Simulation summary

We ran PBE on jadeite-type AlNaGe2O6 and found that its formation energy from the elements is -2.02 eV per atom.